Computed values

We ran AM05 on Pt3HfB in Pm-3m (on the lattice of HfRh3B) and found that its density of states within about 0.2 eV of the Fermi level is 0.725 states/eV per atom. When W3Ti2N5 in P-6m2 is calculated with LDA (VWN), the density of states within about 0.2 eV of the Fermi level is 0.312 states/eV per atom. When SnAg5 in R32 is calculated with rSCAN, the density of states within about 0.2 eV of the Fermi level is 0.272 states/eV per atom. When Pb2CdAs2 in R-3m is calculated with HSE12s, the density of states within about 0.2 eV of the Fermi level is 0.240 states/eV per atom. When CuAu in P213 is calculated with r2SCAN meta-GGA, the density of states within about 0.2 eV of the Fermi level is 0.325 states/eV per atom. When GaV4MgC2 in P-6m2 is calculated with DFT-LDA, the density of states within about 0.2 eV of the Fermi level is 0.531 states/eV per atom. When SrNiAuZn in R3m is calculated with OFR2, the density of states within about 0.2 eV of the Fermi level is 0.440 states/eV per atom and the mean Fermi velocity is 5.478 10⁵ m/s. We ran r2SCAN meta-GGA on Ti4CN3 in Cmmm and found that its density of states within about 0.2 eV of the Fermi level is 0.357 states/eV per atom, its shear modulus (Hill average) is 205.0 GPa, its Young's modulus (Hill average) is 496.6 GPa, its Poisson's ratio (Hill average) is 0.211, its longitudinal speed of sound in a polycrystal is 10.31 km/s and its transverse speed of sound in a polycrystal is 6.239 km/s. When Fe2MnTi3 in P4/mmm (at 8 GPa) is calculated with MGGAC, the density of states within about 0.2 eV of the Fermi level is 0.433 states/eV per atom, the spin polarisation near the Fermi level is -53.42 % and the largest spin moment on one atom is 0.983 μB. We ran DFT-LDA on ThCr2Si2-type Co2ScSi2 and found that its density of states within about 0.2 eV of the Fermi level is 0.508 states/eV per atom. We ran HSE06 hybrid DFT on VW3CN in Imm2 (+3% biaxial strain in the (010) plane, other dimensions held) and found that its density of states within about 0.2 eV of the Fermi level is 0.268 states/eV per atom, its energy relative to the unstrained cell is 51.34 meV/atom and its mean in-plane stress, positive in tension is 21.86 GPa. When MgAsTe in Pmn21 is calculated with r2SCAN meta-GGA, the density of states within about 0.2 eV of the Fermi level is 0.422 states/eV per atom, the Drude plasma energy (mean over directions) is 3.458 eV and the resistivity times mean free path, ρλ (mean over directions) is 23.58 10⁻¹⁶ Ω m².